Simulation summary

Crystal; Symmetry; System; Theory; Remark; Calculated bandgap energy [eV]; experiment
NbAl6; C2/m, No. 12; uniaxial strain ε = -0.8% along [001]; r2SCAN; -; 0.00; -
C6HI2N3O6; C2; -; PBE0; -; 3.77; -
LaYCu2Ni2; P-3m1, No. 164; -; OFR2; -; 0.00; -
TiSnPt2S8; C2/m, No. 12; -; GFN1-xTB (tight binding); -; 0.49; -
MnWS2Se2; P-3m1, No. 164; -; HSE06; -; 0.00; -
C10H6Br2AgI4N2; P-1, No. 2; -; HSE06+D3(BJ); doubtful: a missing or small moment may come from starting with too little spin, or none; 0.00; -
AuInS2; P42/m, No. 84; -; HSE06; -; 3.75; -
ordered In0.5Ga0.5As0.25Sb0.75; R-3m, No. 166; same cell size and shape as In2Ga2PSb3; HSE06; -; 0.00; -
Sr2LuBiO6; C2/m, No. 12; -; HSE06; -; 3.70; -
Rb2InAsBr6; R-3, No. 148; -; SCAN; -; 0.42; -
RbK2Cu3P2; R-3m; -; HSE06; -; 2.07; -
C4F6; R-3m; at 1.5 GPa; LDA; -; 5.91; -
C20H14N2; P-1, No. 2; under 1 GPa; DD-RSH-CAM; -; 3.73; -
nickel(II) niobate (NiNb2O6); P42/mnm, No. 136; -; HSE06; doubtful: two programs disagree under PBEsol; 3.63; NiNb2O6 (columbite-type orthorhombic, Pbcn): band gap 2.2 eV
Nb2CoCu; I4/mmm; +1.5% uniaxial strain along [110]; HSE06; -; 0.00; -
MnCo5Tl6; Cmmm, No. 65; (001) in-plane biaxial strain of +1%; r2SCAN; -; 0.00; -